CaCuZn3 (space group Cmcm, orthorhombic) by r2SCAN → bare plasma frequency ωpl 4.98 eV, rms Fermi velocity ⟨v_F²⟩^(1/2) 6.69 ×10⁵ m/s, λ × ρ0 14.5 ×10⁻¹⁶ Ω m², minimum plasma frequency 4.67 eV, maximum plasma energy ħω_p 5.48 eV, ρλ along the most favorable axis 12.8 ×10⁻¹⁶ Ω m²
CaY3 (space group R-3m, rhombohedral) by r2SCAN → bare plasma frequency ωpl 1.76 eV, rms Fermi velocity ⟨v_F²⟩^(1/2) 1.80 ×10⁵ m/s, λ × ρ0 32.3 ×10⁻¹⁶ Ω m², minimum plasma frequency 1.69 eV, maximum plasma energy ħω_p 1.80 eV, ρλ along the most favorable axis 31.7 ×10⁻¹⁶ Ω m²
LaAgAu4Ga2 (space group R-3m) by r2SCAN → bare plasma frequency ωpl 4.88 eV, rms Fermi velocity ⟨v_F²⟩^(1/2) 7.58 ×10⁵ m/s, λ × ρ0 16.8 ×10⁻¹⁶ Ω m², minimum plasma frequency 2.67 eV, maximum plasma energy ħω_p 5.67 eV, ρλ along the most favorable axis 12.8 ×10⁻¹⁶ Ω m²
Ba3Sn4Bi (space group I4/mcm, tetragonal) by r2SCAN → bare plasma frequency ωpl 1.73 eV, rms Fermi velocity ⟨v_F²⟩^(1/2) 2.56 ×10⁵ m/s, λ × ρ0 46.1 ×10⁻¹⁶ Ω m², minimum plasma frequency 1.43 eV, maximum plasma energy ħω_p 1.87 eV, ρλ along the most favorable axis 40.3 ×10⁻¹⁶ Ω m²
Zr4Cu3 (space group I4/mmm) by r2SCAN → bare plasma frequency ωpl 3.91 eV, rms Fermi velocity ⟨v_F²⟩^(1/2) 3.99 ×10⁵ m/s, λ × ρ0 13.9 ×10⁻¹⁶ Ω m², minimum plasma frequency 3.23 eV, maximum plasma energy ħω_p 4.21 eV, ρλ along the most favorable axis 11.7 ×10⁻¹⁶ Ω m²
NiPdSb6 (space group C2/m, monoclinic) by r2SCAN+rVV10 → bare plasma frequency ωpl 3.66 eV, rms Fermi velocity ⟨v_F²⟩^(1/2) 4.74 ×10⁵ m/s, λ × ρ0 18.6 ×10⁻¹⁶ Ω m², minimum plasma frequency 3.57 eV, maximum plasma energy ħω_p 3.78 eV, ρλ along the most favorable axis 17.7 ×10⁻¹⁶ Ω m²
CaAu3In3 (space group Pmmn, orthorhombic) by r2SCAN → bare plasma frequency ωpl 4.84 eV, rms Fermi velocity ⟨v_F²⟩^(1/2) 8.16 ×10⁵ m/s, λ × ρ0 18.1 ×10⁻¹⁶ Ω m², minimum plasma frequency 4.35 eV, maximum plasma energy ħω_p 5.55 eV, ρλ along the most favorable axis 13.5 ×10⁻¹⁶ Ω m²
VRhPt2 (space group Amm2) by r2SCAN → bare plasma frequency ωpl 3.12 eV, rms Fermi velocity ⟨v_F²⟩^(1/2) 2.63 ×10⁵ m/s, λ × ρ0 15.0 ×10⁻¹⁶ Ω m², minimum plasma frequency 2.59 eV, maximum plasma energy ħω_p 3.41 eV, ρλ along the most favorable axis 13.1 ×10⁻¹⁶ Ω m²
CoPdIrO6 (space group P-31c, trigonal) by r2SCAN+U → bare plasma frequency ωpl 0.36 eV, rms Fermi velocity ⟨v_F²⟩^(1/2) 0.95 ×10⁵ m/s, λ × ρ0 456 ×10⁻¹⁶ Ω m², minimum plasma frequency 0.21 eV, maximum plasma energy ħω_p 0.41 eV, ρλ along the most favorable axis 379 ×10⁻¹⁶ Ω m²
Sc2Zn2Ge3 (space group C2/m, monoclinic) by r2SCAN → bare plasma frequency ωpl 3.00 eV, rms Fermi velocity ⟨v_F²⟩^(1/2) 4.63 ×10⁵ m/s, λ × ρ0 27.0 ×10⁻¹⁶ Ω m², minimum plasma frequency 2.30 eV, maximum plasma energy ħω_p 3.74 eV, ρλ along the most favorable axis 18.2 ×10⁻¹⁶ Ω m²
Sc2NiSi (space group P2_1/m, monoclinic) by r2SCAN → bare plasma frequency ωpl 1.88 eV, rms Fermi velocity ⟨v_F²⟩^(1/2) 3.65 ×10⁵ m/s, λ × ρ0 54.8 ×10⁻¹⁶ Ω m², minimum plasma frequency 0.84 eV, maximum plasma energy ħω_p 2.79 eV, ρλ along the most favorable axis 27.7 ×10⁻¹⁶ Ω m²
Ti6Al2O (space group Fm-3m) by r2SCAN → bare plasma frequency ωpl 0.64 eV, rms Fermi velocity ⟨v_F²⟩^(1/2) 1.79 ×10⁵ m/s, λ × ρ0 245 ×10⁻¹⁶ Ω m²